Computed values

Within RPBE, interstitial O at the (011) twin boundary in C54 TiSi2 (one solute atom per 1.13 nm², with a the shortest axis and c the longest) (remark: not checked against measurements) is found to have a solute-induced change in the work of separation per solute atom in the Rice-Wang model, lowest-energy site on either fracture surface (negative = embrittling) of -2.96 eV. Within r2SCAN meta-GGA, Al at the (21-31) twin boundary in hcp Ru (area per solute atom of 0.93 nm²) (remark: only its sign was checked against measurements; the host has moments that may be an artifact) is found to have a solute-induced change in the work of separation per solute atom in the Rice-Wang model, lowest-energy site on either fracture surface (negative = embrittling) of -0.88 eV and a change in ideal work of separation per area, solute in its most stable free-surface site on either side of -0.15 J/m². Within DFT (PBEsol), Mg at the Σ13 (431)[-111] symmetric tilt grain boundary in bcc Mo (one solute atom per 1.01 nm²) (remark: only its sign in r2SCAN was checked against measurements) is found to have a Rice-Wang change in work of separation per solute atom, solute left in its as-cleaved position (negative if embrittling) of -0.95 eV. Within r2SCAN meta-GGA, Cu at the coincidence interface of Mo(110) with β-Si3N4(0001) (one solute atom per 1.05 nm², matched at 15:2 surface cells, rotated by 19.5°, Si3N4 strained by 3.6% and 1.5%) (remark: this method missed its lab check; an idealized interface, with no sites tried inside the Si3N4; the fracture surfaces are metastable; may not be fully relaxed; includes a transfer of charge that parted faces wouldn't have) is found to have a solute-induced change in the work of separation per solute atom in the Rice-Wang model, solute on the Si3N4 side after fracture (negative = embrittling) of -0.32 eV and a shift in the work of separation per unit interface area due to segregation, for cleavage leaving the solute on Si3N4 of -0.05 J/m². Cl-for-Si substitution at the (112)[1-10] symmetric tilt grain boundary in MoSi2 with the C11b structure (area per solute atom of 0.82 nm²) was studied in RPBE (remark: not checked against measurements), where its solute-induced change in the work of separation per solute atom in the Rice-Wang model, lowest-energy site on either fracture surface (negative = embrittling) equals -3.96 eV. substitutional Al on the Si site at the Si-terminated CoSi2(111)/Ti(0001) coincidence interface (one impurity atom per 0.86 nm², near-coincidence match of 7:12 surface cells, in-plane rotation 10.9°, misfit accommodated by straining the titanium -2.2% and -2.2%) was studied in DFT (PBEsol) (remark: the same calculation in r2SCAN missed its lab check; an idealized interface, with no sites tried inside the Ti; the partner has distorted; the fracture surfaces are metastable; the interface was relaxed in a higher electronic state; the conductor would break within itself first), where its solute-induced change in the work of separation per solute atom in the Rice-Wang model, solute on the CoSi2 side after fracture (negative = embrittling) equals 0.28 eV. Within RPBE, chlorine at the coincidence interface of copper (111) with silicon-terminated 3C-SiC(111) (1 solute per 0.72 nm², 13:9 surface unit cell match, twist angle 13.9°, SiC strain -1.4% and -1.4%) (remark: the same calculation in r2SCAN missed its lab check; an idealized interface, with no sites tried inside the SiC; the conductor would break within itself first; includes a transfer of charge that parted faces wouldn't have) is found to have a solute-induced change in the work of separation per solute atom in the Rice-Wang model, solute on the SiC side after fracture (negative = embrittling) of -3.33 eV. Cl at the Ir(111)/β-Si3N4(0001) coincidence interface (1 solute per 1.60 nm², 25:3 surface unit cell match, twist angle 30°, Si3N4 strain 3.2% and 3.2%) was studied in DFT (PBEsol) (remark: the same calculation in r2SCAN missed its lab check; an idealized interface, with no sites tried inside the Si3N4; includes a transfer of charge that parted faces wouldn't have), where its solute-induced change in the work of separation per solute atom in the Rice-Wang model, solute on the Si3N4 side after fracture (negative = embrittling) equals -1.90 eV. Within DFT (PBEsol), Co at the fcc Cu Σ27(115)[1-10] symmetric tilt grain boundary (area per solute atom of 1.00 nm²) (remark: only its sign in r2SCAN was checked against measurements) is found to have a solute-induced change in the work of separation per solute atom in the Rice-Wang model, lowest-energy site on either fracture surface (negative = embrittling) of -0.09 eV. interstitial B segregated to the RuAl(110)/TiN(111) interface with N termination of the TiN (1 solute per 1.64 nm², 13:21 surface unit cell match, twist angle 11.3°, TiN strain 1.7% and -1.2%) was studied in r2SCAN meta-GGA (remark: this method missed its lab check; an idealized interface, with no sites tried inside the TiN; the host has moments that may be an artifact), where its solute-induced change in the work of separation per solute atom in the Rice-Wang model, solute on the RuAl side after fracture (negative = embrittling) equals -0.29 eV and its shift in the work of separation per unit interface area due to segregation, for cleavage leaving the solute on RuAl equals -0.03 J/m². S substituting for W at the coincidence interface of tetragonal WSi2(110) with Si-terminated 3C-SiC(111) (one solute atom per 0.71 nm², matched at 4:9 surface cells, rotated by 0.2°, SiC strained by -1.7% and -2.5%) was studied in RPBE (remark: the same calculation in r2SCAN missed its lab check; an idealized interface, with no sites tried inside the SiC; includes a transfer of charge that parted faces wouldn't have), where its solute-induced change in the work of separation per solute atom in the Rice-Wang model, solute on the SiC side after fracture (negative = embrittling) equals -3.11 eV. Mo substituting for Ru at the Σ5 (310)[001] symmetric tilt grain boundary in CsCl-type RuAl (one solute atom per 0.84 nm²) was studied in RPBE (remark: not checked against measurements), where its solute-induced change in the work of separation per solute atom in the Rice-Wang model, lowest-energy site on either fracture surface (negative = embrittling) equals -0.19 eV. Co at the Rh(111)/TiN(111) coincidence interface with N-terminated TiN (1 solute per 1.00 nm², 16:13 surface unit cell match, twist angle 13.9°, TiN strain -0.4% and -0.4%) was studied in RPBE (remark: the same calculation in r2SCAN missed its lab check; an idealized interface, with no sites tried inside the TiN), where its solute-induced change in the work of separation per solute atom in the Rice-Wang model, solute on the TiN side after fracture (negative = embrittling) equals -0.14 eV. Within r2SCAN meta-GGA, C-for-Si substitution at the (103)[010] symmetric tilt grain boundary in WSi2 with the C11b structure (area per solute atom of 1.00 nm²) (remark: not checked against measurements) is found to have a solute-induced change in the work of separation per solute atom in the Rice-Wang model, lowest-energy site on either fracture surface (negative = embrittling) of -1.10 eV, a change in ideal work of separation per area, solute in its most stable free-surface site on either side of -0.18 J/m² and an E_seg^FS (substitutional in bulk WSi2 → lowest-energy site on either fracture surface, negative = bound) of -2.44 eV. Within RPBE, interstitial N at the metastable form of the coincidence interface of C54 TiSi2(001) with N-terminated wurtzite AlN(000-1) (one solute atom per 0.79 nm², matched at 4:9 surface cells, rotated by 0.1°, AlN strained by 2.5% and 1.9%, with a the shortest axis and c the longest) (remark: the same calculation in r2SCAN missed its lab check; an idealized interface, with no sites tried inside the AlN; the clean interface may be only metastable; the conductor would break within itself first) is found to have a solute-induced change in the work of separation per solute atom in the Rice-Wang model, solute on the TiSi2 side after fracture (negative = embrittling) of 0.14 eV. Within DFT (PBEsol), Cd impurity at the (11-21) symmetric tilt boundary with [1-100] tilt axis in hexagonal close-packed Ti (area per solute atom of 0.74 nm²) (remark: only its sign in r2SCAN was checked against measurements; the host has moments that may be an artifact) is found to have a solute-induced change in the work of separation per solute atom in the Rice-Wang model, lowest-energy site on either fracture surface (negative = embrittling) of -0.89 eV. Within RPBE, silver atom in place of aluminum at the Σ5 [001](210) symmetric tilt grain boundary in L12 Al3Sc (area per solute atom of 1.12 nm²) (remark: not checked against measurements) is found to have a Rice-Wang change in work of separation per solute atom, solute left in its as-cleaved position (negative if embrittling) of 0.54 eV. H at the Rh/TaN coincidence phase boundary, (111) plane of Rh against the Ta-terminated (0001) plane of WC-type TaN (1 solute per 1.00 nm², 16:13 surface unit cell match, twist angle 13.9°, TaN strain 1.5% and 1.5%) was studied in RPBE (remark: the same calculation in r2SCAN missed its lab check; an idealized interface, with no sites tried inside the TaN; the conductor would break within itself first), where its ΔW_sep per solute atom (Rice-Wang), solute on the Rh fracture surface, negative for embrittlement equals -0.36 eV. Within r2SCAN meta-GGA, interstitial O at the RuAl(110)/Si-terminated 3C-SiC(111) interface (1 solute per 1.64 nm², 13:20 surface unit cell match, twist angle 16.1°, SiC strain 0.8% and -1.3%) (remark: this method missed its lab check; an idealized interface, with no sites tried inside the SiC; includes a transfer of charge that parted faces wouldn't have) is found to have a solute-induced change in the work of separation per solute atom in the Rice-Wang model, solute on the SiC side after fracture (negative = embrittling) of -0.38 eV and a shift in the work of separation per unit interface area due to segregation, for cleavage leaving the solute on SiC of -0.04 J/m². Within r2SCAN meta-GGA, NiAl (CsCl prototype), Σ5 (310)[001] symmetric tilt GB, Cl on Al site (area per solute atom of 0.78 nm²) (remark: not checked against measurements; a lower, rearranged form isn't counted; the host has moments that may be an artifact) is found to have a solute-induced change in the work of separation per solute atom in the Rice-Wang model, lowest-energy site on either fracture surface (negative = embrittling) of -3.17 eV, a change in ideal work of separation per area, solute in its most stable free-surface site on either side of -0.65 J/m² and an E_seg^FS (substitutional in bulk NiAl → lowest-energy site on either fracture surface, negative = bound) of -5.26 eV. Within DFT (PBEsol), Sc at the Σ11 (113)[1-10] symmetric tilt grain boundary in fcc Ir (one solute atom per 0.86 nm²) (remark: only its sign in r2SCAN was checked against measurements) is found to have a solute-induced change in the work of separation per solute atom in the Rice-Wang model, lowest-energy site on either fracture surface (negative = embrittling) of -0.81 eV. Within r2SCAN+rVV10, Sn at the coherent interface of Cu(111) with two sheets of h-BN (one solute atom per 0.66 nm², matched at 1:1 surface cells, rotated by 0°, BN strained by 0.7% and 0.7%) (remark: the same calculation in r2SCAN missed its lab check; an idealized interface, with no sites tried inside the BN) is found to have a ΔW_sep per solute atom (Rice-Wang), solute on the Cu fracture surface, negative for embrittlement of -0.42 eV and a change in work of separation per area for cleavage that leaves the solute on copper of -0.10 J/m². S solute at the Σ9(221)[1-10] STGB in fcc Ag (area per solute atom of 0.76 nm²) was studied in DFT (PBEsol) (remark: only its sign in r2SCAN was checked against measurements), where its solute-induced change in the work of separation per solute atom in the Rice-Wang model, lowest-energy site on either fracture surface (negative = embrittling) equals -0.96 eV. Within RPBE, Ta at the Ir(111)/TiN(111) coincidence interface with Ti-terminated TiN (1 solute per 1.02 nm², 16:13 surface unit cell match, twist angle 13.9°, TiN strain 0.8% and 0.8%) (remark: the same calculation in r2SCAN missed its lab check; an idealized interface, with no sites tried inside the TiN; the conductor would break within itself first) is found to have a ΔW_sep per solute atom (Rice-Wang), solute on the Ir fracture surface, negative for embrittlement of -0.42 eV.